First-principles data

1. InGaZnO₄ (space group P2/m), zinc–oxygen divacancy, no cation disorder, O site with first shell of 2 Ga + 2 Zn at mean distance 1.99 Å, net spin moment 1 μB in charge state +1 and 0 μB in charge state 0: r2SCAN + one-dimensional multiphonon theory with HSE06 coupling (remark: one charge is never the lowest (negative U); other routes probably dominate; depends on where the coupling is taken; such values missed their lab check badly, and real capture can be far faster) direct multiphonon capture cross-section at 300 K (electron capture at charge +1) 4.2e-22 cm²
2. α-quartz SiO₂, Sn dopant on a Si site complexed with a Mg dopant on a Si site, μ_tot(q = 0) = 0 μB, μ_tot(q = -1) = 1 μB: r2SCAN meta-GGA (remark: it has rearranged away from the named sites; a lower electronic state was found; one vibration describes it poorly; such barriers missed their lab check, and real ones can be far lower) classical capture barrier from the configuration-coordinate curves (electron capture at charge 0) 0.22 eV, Marcus capture barrier (electron capture at charge 0) 0.20 eV, classical capture barrier from the configuration-coordinate curves (hole capture at charge -1) 0.00 eV, Marcus capture barrier (hole capture at charge -1) 0.06 eV
3. a 2-atom Sn cluster on Ru(0001), with a quarter layer of O in hcp hollows (2×2), unreacted with the surface: DFT (PBEsol) (remark: the same calculation in r2SCAN+rVV10 missed its lab check) energy of the heaped or upright form less the flat-lying form 2.59 eV
4. 6-atom Al nucleus on a Mo(110) substrate, minimum-energy piled-up or vertical arrangement: r2SCAN+rVV10 shortest Al-Al distance within the cluster 2.56 Å, shortest distance to a surface Mo atom 2.52 Å, net Hirshfeld spin moment on the cluster 0.0 μB, adhesion energy against the free cluster frozen in this shape (positive if bound) 15.47 eV
5. hydroxylated monoclinic HfO2(-111), with 2.3 terminal OH and 2.3 bridging OH per nm², reaction O-H* + HfCp2Me2 → O-Hf(C5H5)2Me* + CH4 (first ligand exchange), 1.31 nm² cell: r2SCAN+rVV10 zero-point correction to the activation barrier (from the adsorbed state) -0.11 eV, zero-point correction to the transition-state energy (relative to the separated reactants) -0.08 eV, zero-point correction to the adsorption energy before reaction 0.03 eV, zero-point correction to the reaction energy (from the separated reactants to the separated products) -0.02 eV
6. InP, Fe dopant on an In site, μ_tot(q = 0) = 5 μB, μ_tot(q = -1) = 4 μB: r2SCAN meta-GGA (remark: this level is far from its measurements; such barriers missed their lab check, and real ones can be far lower) classical capture barrier from the configuration-coordinate curves (electron capture at charge 0) 0.14 eV, Marcus capture barrier (electron capture at charge 0) 0.15 eV, classical capture barrier from the configuration-coordinate curves (hole capture at charge -1) 1.19 eV, Marcus capture barrier (hole capture at charge -1) 1.06 eV
7. otherwise Cl-covered Si(001)-2×1, reaction BCl3(g) → BCl2* + Cl* (dissociative adsorption) at the two atoms of one dimer (bare Si and bare Si), 2.36 nm² cell: r2SCAN+rVV10 (remark: so low a frequency is only rough) lower bound on the transition state's imaginary frequency 123 cm-1